Computed values

Formula  Theory  Remark  Reaction energy for separately adsorbed reactants and products [eV]
dissociation of adsorbed CH2C(O)CHC(CH2)O into adsorbed CH2C(O)CHC(CH)O and H on Ru(0001)  rev-vdW-DF2  not checked against measurements  0.43
the reaction Mo(PhMe)2* + O* → Mo(PhMe)* + cyclo[C(CH3)(O)CHCHCHCHCH]* on Mo(110)  RPBE//rev-vdW-DF2  this method puts whole depositions too far uphill  -0.48